[WC] (110) FePt₂Zn surface (P4/mmm), 3.9 Å film: magnetization M = 0.85 μ_B/atom